DFT results

| compound | case | functional | remark | segregation energy at the most stable site, relative to the most stable site in bulk Cu (negative = bound) [eV] |
|---|---|---|---|---|
| S at the Σ11 STGB (boundary plane (332), tilt axis [1-10]) in fcc Cu | 0.83 solute atoms/nm² | r²SCAN | this method missed its lab check | -0.68 |